First-principles data

NaCl-type calcium telluride (100); r2SCAN+rVV10; surface energy: 0.46 J/m²
HfMnCu2S4 (Pc); r2SCAN+rVV10; calculated least direct gap: 1.18 eV